Simulation summary

CuBeSi3As5 [P1]
functional: DD-r²SCANH with spin-orbit coupling
minimum direct energy gap less the fundamental gap with the dielectric-dependent hybrid DD-r²SCANH: 0.52 eV

Mg2CuSe6 [Pnnm]
functional: r²SCAN+rVV10
density: 4.98 g/cm3
energy above the lowest-energy combination of other phases: 76 meV per atom
cohesion energy: 3.31 eV per atom
density of states at the Fermi level: 0.46 per eV per atom

Mn5N3 [I4/mmm]
functional: r²SCAN
cell volume per atom: 10.8 A^3/atom

Y7O6F9 [Aem2]
functional: r²SCAN
density: 5.05 g/cm3
energy above the lowest-energy combination of other phases: 26 meV per atom
cohesion energy: 6.67 eV per atom

W7Te6S8 [P-6]
functional: HSE06+D3
magnetization M: 0.00 μB per atom

Ba2Si3O12Te2 [P213]
functional: r²SCAN
cell volume per atom: 14.5 A^3/atom

Ta2Lu5Rb3O14 [Cmcm]
functional: r²SCANh
theoretical bandgap energy: 5.18 eV

MgBa3Te2S3 [P63/m]
functional: HSEsol
cell volume per atom: 29.5 A^3/atom

AlHoB4 [P6/mmm]
functional: r²SCAN
remark: 4f moments left out
magnetization M: 0.00 μB per atom

ScGeS3 [P-31m]
functional: HSE
theoretical bandgap energy: 1.75 eV

Pd2Ba3S [Cmmm]
functional: r²SCAN
cell volume per atom: 32.2 A^3/atom

GaInZn2Li2P4 [P-4m2]
functional: HSE
formation enthalpy: -0.54 eV per atom

ScGdNaKS4 [P21/c]
functional: r²SCAN
cell volume per atom: 23.1 A^3/atom

CdMn7In16O32 [Cm]
functional: r²SCAN+U
density: 6.34 g/cm3
energy above the lowest-energy combination of other phases: 12 meV per atom

(NH3OH)N5·2H2O [P21/c]
functional: the Bethe-Salpeter equation for an X-ray absorption spectrum (on r²SCAN's bands)
BSE absorption cross-section at the first N K-edge peak: 5.83 Mb

ScSbTe3 [Fddd]
functional: HSE
theoretical bandgap energy: 0.85 eV

MgCs2GeTe4 [I-42m]
functional: r²SCAN+rVV10
formation enthalpy: -0.88 eV per atom

AgCu7P16 [P1], temperature: 300
functional: Boltzmann equation in r²SCAN
directionally averaged lattice thermal conductivity κ_L at 300 K from the r2SCAN phonon BTE: 0.72 W/mK
κ_lat along the lowest-conductivity axis (T = 300 K, BTE, r²SCAN): 0.59 W/mK
ratio of κ_L in the most conductive direction to that in the least conductive at 300 K (Boltzmann transport, r²SCAN): 1.58
mean ratio of phonon line width to phonon frequency at 300 K (DFT-BTE, r2SCAN): 5.00 %
wave-like tunneling fraction of the lattice thermal conductivity at 300 K from the Boltzmann transport equation with r2SCAN: 37.00 %

Ta3HfC4 [Pm-3m]
functional: r²SCAN
cell volume per atom: 11.4 A^3/atom

Cr2V2SiB6 [Cmmm]
functional: r²SCAN
magnetization M: 0.00 μB per atom

ScIn5Se3S6 [P63cm]
functional: r²SCAN+rVV10
magnetization M: 0.00 μB per atom

Lu3C2 [P-3m1]
functional: r²SCAN+D4
B_0: 75 GPa

Cr4C3N [Fmm2]
functional: r²SCAN
cell volume per atom: 8.1 A^3/atom

AgRb3 [P21/m], wavelength: 633, thickness: 10
functional: r²SCAN, for the best-conducting or the mean polarisation
lowest plasmon energy (best-conducting or mean polarization): 3.83 eV

Ti3HfCa4Si4O20 [P-1]
functional: PBE0
electronic dielectric constant: 3.61
minimum optical phonon frequency at q = 0: -165 1/cm
highest zone-centre vibrational frequency including the LO shift: 1041 1/cm

CdCeN2(01-11) surface [P3m1]
functional: r²SCAN
remark: may be polar
E_surf: 1.03 J m⁻²

IrHo6O12 [R-3]
functional: r²SCAN
remark: 4f moments left out; the magnetic order is undecided
largest site-resolved magnetic moment: 1.23 μ_B
J_s: 0.14 T
magnetic energy difference ΔE = E_other − E_FM (lowest-energy other order): -3 meV per magnetic atom

MnZnS2 [P-4m2]
functional: r²SCAN
cell volume per atom: 20.4 A^3/atom

Au3Mn(110) surface [Pm-3m]
functional: r²SCAN
E_surf: 1.09 J m⁻²

ZrBa2LiBP2O11 [P63/m]
functional: a learned potential, on a structure that the potential relaxed and DFT didn't
mean atomic volume of the structure optimised with a machine-learned potential and not with DFT: 14.37 A^3/atom
energy of formation ΔE_f from a machine-learned interatomic potential at the geometry optimized with that potential rather than DFT: -3.095 eV per atom
machine-learned force field energy above the hull of competing phases (MLFF-optimised geometry, not optimised by DFT): 92 meV per atom

Co2VTaSi2 [Pmc21]
functional: r²SCAN, from the Fermi surface
average plasma frequency: 1.23 eV

MoOsB4 [P-6m2]
functional: r²SCAN
B_0: 322 GPa